{"compound": "rhombohedral Tl8C4Te2SeS", "space_group": "R3m", "system": "(11-20) plane strained biaxially by -2%", "method": "PBEsol", "out-of-plane strain normal to (11-20) [%]": 1.673}
{"compound": "Mn2SeTe", "space_group": "P-6m2", "system": "-1% biaxial strain in the (11-20) plane", "method": "PBE", "out-of-plane strain normal to (11-20) [%]": 0.885}
{"compound": "trigonal Ti3GeO8", "space_group": "P3m1", "system": "(11-20) plane strained biaxially by -1%", "method": "PBEsol", "out-of-plane strain normal to (11-20) [%]": 1.365}
{"compound": "trigonal CaZn2P2", "space_group": "P-3m1", "system": "(11-20) plane strained biaxially by +0.75%", "method": "PBEsol", "out-of-plane strain normal to (11-20) [%]": -0.357}
{"compound": "trigonal RuCo2Si6", "space_group": "P-3m1", "system": "(11-20) plane strained biaxially by +1%", "method": "PBEsol", "out-of-plane strain normal to (11-20) [%]": -1.067}
{"compound": "rhombohedral InAlO3", "space_group": "R32", "system": "(11-20) plane strained biaxially by +0.8%", "method": "PBEsol", "out-of-plane strain normal to (11-20) [%]": -0.658}
{"compound": "HfZr5N6", "space_group": "P-6m2", "system": "-1.2% biaxial strain in the (11-20) plane", "method": "PBE", "out-of-plane strain normal to (11-20) [%]": 0.672}
{"compound": "hexagonal Mg2In2O5", "space_group": "P63/mmc", "system": "(11-20) plane strained biaxially by +2%", "method": "r2SCAN", "out-of-plane strain normal to (11-20) [%]": -1.941}
{"compound": "ZrFe6Ge6", "space_group": "P6/mmm", "system": "-2.4% biaxial strain in the (11-20) plane", "method": "r2SCAN", "out-of-plane strain normal to (11-20) [%]": 1.348}
{"compound": "wurtzite InN", "space_group": "P63mc", "system": "-0.5% biaxial strain in the (11-20) plane", "method": "PBEsol", "out-of-plane strain normal to (11-20) [%]": 0.469}
{"compound": "Cd3ZnS2Se2", "space_group": "R3m", "system": "+1.5% biaxial strain in the (11-20) plane", "method": "PBEsol", "out-of-plane strain normal to (11-20) [%]": -1.468}
{"compound": "trigonal Hf2Si3C5", "space_group": "P3m1", "system": "(11-20) plane strained biaxially by +2%", "method": "PBEsol", "out-of-plane strain normal to (11-20) [%]": -1.098}